DFT results

When one impact of a neutral 25 eV Ar atom on Si(100)-(2×1), with one Cl on each dimer atom (incident along the normal, on a line that passes 0.51 Å from Cl 1.9 Å above the top and 0.27 Å from Si at the top, slab at 0 K, depths below the host's highest atom, negative above it) is calculated with r2SCAN molecular dynamics (remark: one trajectory, not a mean), the potential energy gain after 45.9 fs is 3.04 eV, the potential energy gain after 63.7 fs is 7.91 eV, the potential energy gain after 87.9 fs is 12.43 eV, the potential energy gain after 116 fs is 15.29 eV, the potential energy gain after 200 fs is 14.95 eV and the potential energy gain after 242 fs is 13.76 eV.
When the recoil ejection of Cl from the surface of α-cristobalite SiO2(101) with 4.9 single silanols per nm², then modified (added HCl: 0.6 per nm²) (kick along the outward normal to the Cl atom, which has 1 Cl-Si bond to the surface and lies 1.59 Å below the highest atom, 1.63 nm² cell at 0 K, one trajectory after a recoil of 6.793 eV) is calculated with r2SCAN molecular dynamics, the potential energy gain after 101.79 fs is 5.51 eV.
We ran r2SCAN molecular dynamics on one impact of a neutral 4 eV Xe atom on clean Pt(111) surface (angle to normal: 45°, impact parameters: 1.59 Å and 1.69 Å (two top-layer Pt atoms), slab temperature: 0 K, depth origin: topmost host atom, positive downward) (remark: one trajectory, not a mean) and found that its potential energy gain after 143.3 fs is 1.55 eV, its potential energy gain after 173.3 fs is 1.26 eV, its potential energy gain after 245.3 fs is 1.04 eV, its potential energy gain after 281.3 fs is 1.03 eV, its potential energy gain after 317.3 fs is 0.82 eV and its potential energy gain after 389.3 fs is 0.42 eV.
We ran r2SCAN molecular dynamics on one impact of a neutral 15 eV He atom on clean W(100) surface (normally incident, aimed 1.29 Å from one top-layer W atom and 1.64 Å from another, substrate temperature 0 K, depths relative to the highest substrate atom, negative above it) (remark: one trajectory, not a mean) and found that its potential energy gain after 0.5 fs is 0.05 eV, its potential energy gain after 2.9 fs is 0.19 eV, its potential energy gain after 5.4 fs is 0.55 eV, its potential energy gain after 7.8 fs is 1.50 eV, its potential energy gain after 10.5 fs is 4.79 eV and its potential energy gain after 13.7 fs is 7.44 eV.
We ran r2SCAN molecular dynamics on one impact of a neutral 25 eV H atom on clean m-HfO2(-111) (incident along the normal, aimed at a point 0.1 Å from the highest Hf atom, on a line that passes 1.69 Å from O at the top and 0.10 Å from Hf 0.9 Å below the top, slab at 0 K, depths below the host's highest atom, negative above it) (remark: one trajectory, not a mean) and found that its potential energy gain after 5.7 fs is 7.56 eV, its potential energy gain after 6.6 fs is 0.15 eV, its potential energy gain after 7.6 fs is -0.15 eV, its potential energy gain after 8.5 fs is -0.06 eV, its potential energy gain after 9.4 fs is -0.02 eV and its potential energy gain after 49.6 fs is 0.36 eV.